Nb_Ni in NiSi2(111) (Si-terminated, site depth 3.8 Å) by RPBE on rescaled rev-vdW-DF2 geometries (remark: the same calculation in rev-vdW-DF2 missed its lab check on pure metals; a whole plane shifted sideways, so it may depend on the slab's size) → Nb_Ni defect formation energy (μ_Nb from solid Nb, μ_Ni from ferromagnetic bulk Ni) 2.30 eV
Si in place of one Ru atom in the top plane of the Ru(0001) surface by RPBE on rescaled rev-vdW-DF2 geometries (remark: the same calculation in rev-vdW-DF2 missed its lab check on pure metals) → Si_Ru defect formation energy with chemical potentials from solid Si and solid Ru -1.51 eV, energy of segregation from the corresponding site 4.2 Å deep to this site (negative if favorable) -1.17 eV
substitutional As at a site 2.2 Å below the Rh(111) surface by r²SCAN+rVV10 on rescaled rev-vdW-DF2 geometries (remark: the same calculation in rev-vdW-DF2 missed its lab check on pure metals; the slab may have a lower magnetic state) → substitutional impurity formation energy (μ_As set by gaseous AsH3 minus 3/2 H2, μ_Rh by bulk solid Rh) -0.88 eV, energy of segregation from the corresponding site 4.3 Å deep to this site (negative if favorable) -0.23 eV
Na substituting for Ta in amorphous Ta75Si25, mean of the per-site values by r²SCAN (remark: not checked against measurements; a learned potential made the glass) → energy of substitution with Na and Ta chemical potentials taken from the bulk elements 3.10 eV